DFT results

Crystal, Case, Functional, Remark, "Outward translational energy of desorbed TiO (estimated, 11.17 eV recoil) [eV]", "Outward translational energy of desorbed TiO (estimated, 17.78 eV recoil) [eV]"
"initially bare TiN(100), then modified (N replaced by O: 1.4 per nm²)", "recoil ejection of TiO from the surface, kick along the outward normal to the group TiO as a whole with ligands that it shared with its neighbours, which has 4 Ti-N and 4 O-Ti bonds to the surface and whose Ti lies 0.20 Å below the highest atom, 0.71 nm² cell at 0 K", r2SCAN molecular dynamics, not checked against measurements, 0.58, 6.88